Pb2UCoO6 (space group Fm-3m) was studied in r²SCAN (remark: doubtful), where its calculated band gap equals 0.0 eV.
Within DFT-LDA, the (110) NbRhAl2 surface (space group P4/mmm) (6.2 Å thick film) is found to have a calculated band gap of 0.0 eV.
Within HSE, the (11-20) surface of LaTaSi3 (space group P63/mmc) (9.3 Å film) is found to have a calculated band gap of 0.0 eV.
Measurements on bulk AgCl (rock salt, Fm-3m) find a band gap of 3.25 eV (indirect). The (001) facet of chlorargyrite (silver monochloride) (10.9 Å thick film) was studied in PBE0@PBE, where its calculated band gap equals 3.4 eV.
The (100) surface of YNiCuSi2 (space group I-4m2) (9.8 Å film) was studied in HSE, where its calculated band gap equals 0.0 eV.
Within r2SCAN+D3(BJ), the (001) SrIrSi surface (space group P213) (12.9 Å thick film) is found to have a calculated band gap of 0.0 eV.
The (110) surface of MgPd2Sb (space group Fm-3m) (9.1 Å film) was studied in HSE, where its calculated band gap equals 0.0 eV.
The (11-20) surface of InAl2NAs2 (space group P3m1) (5.8 Å film) was studied in r2SCAN+rVV10, where its calculated band gap equals 1.0 eV.